According to one-shot HSE06 on r2SCAN+rVV10 orbitals and geometries, a free-standing ZrO2 slab (parent phase: polar orthorhombic Pca21, orientation: (110), cation layers: 8) (substitutions of 2 N for 3 O on both sides, 1 per 37 Å² cell on each, polar c-axis) (remark: not checked against measurements; the k-mesh can miss a band edge) has a mean electron affinity of the two faces of 1.09 eV. According to r2SCAN+rVV10, a free-standing (100) film of 6 cation layers cut from antipolar orthorhombic (Pbca) Hf0.5Zr0.5O2 (indexed on a 10.0 × 5.2 × 5.1 Å cell, Hf and Zr in alternate planes, with 1 HF taken up on each face per 27 Å² cell) (remark: not checked against measurements; sensitive to the arrangement of H; the k-mesh can miss a band edge) has an EA (bulk band edge, mean of both faces) of 3.76 eV. At the one-shot HSE06 on r2SCAN+rVV10 orbitals and geometries level, a freestanding (010)-oriented film of θ-phase Al2O3 (C2/m, 10 cation layers thick) (indexed in a 11.8 × 2.9 × 5.6 Å basis, double-sided H2O adsorption, 6 per side per 64 Å² cell) (remark: not checked against measurements; sensitive to the arrangement of H; the k-mesh can miss a band edge) shows an EA (bulk band edge, mean of both faces) of 0.06 eV. According to r2SCAN+rVV10, a free-standing (10-10) film of 4 cation layers cut from hexagonal (P-3m1) La2O3 (indexed on a 3.9 × 3.9 × 6.1 Å cell, 2×1 cell, with 2 H2O taken up on each face per 48 Å² cell) (remark: not checked against measurements; sensitive to the arrangement of H; the k-mesh can miss a band edge) has an EA (bulk band edge, higher-vacuum-level surface) of 1.34 eV and an electron affinity measured from the bulk EC to the lower of the two surface vacuum levels of 1.12 eV. According to r2SCAN+rVV10, an isolated (110)-oriented ZnO slab with 10 cation planes, cut from the F-43m zinc blende structure (hkl for a 4.5 × 4.5 × 4.5 Å cell, 2×2 in-plane cell, +3 H2O per face per 58 Å²) (remark: not checked against measurements; sensitive to the arrangement of H; the k-mesh can miss a band edge) has an EA (bulk band edge, mean of both faces) of 3.73 eV. At the one-shot HSE06 on r2SCAN+rVV10 orbitals and geometries level, an unsupported 2-cation-layer slab model of the rutile (P42/mnm) SnO2 (110) surface (without adsorbed species) (remark: not checked against measurements; the k-mesh can miss a band edge) shows an EA (bulk band edge, mean of both faces) of 6.33 eV. At the one-shot HSE06 on r2SCAN+rVV10 orbitals and geometries level, an isolated TiO2(101) slab of 6 cation layers cleaved from bulk anatase (I41/amd) (2×1, bare, 1 Ca for Ti and 1 O vacancy per cell (39 Å²), dopants in the cation layer just beneath the outermost one) (remark: not checked against measurements; one-shot gaps come out too wide in this compound; the k-mesh can miss a band edge) shows an electron affinity of the surface near the dopants of 4.15 eV, a depth of the conduction band minimum below the vacuum level of the far face of 4.20 eV and a computed VBM–CBM gap (counting any surface states) of 4.20 eV. According to one-shot HSE06 on r2SCAN+rVV10 orbitals and geometries, a T-phase (P42/nmc) HfO2 (112) film with 8 layers of metal ions and vacuum on both sides (orientation given for a 3.6 × 3.6 × 5.2 Å bulk cell, excess oxygen bound as peroxide, 1 O per 36 Å² cell on each surface) (remark: not checked against measurements; the k-mesh can miss a band edge) has an EA (bulk band edge, mean of both faces) of 1.96 eV.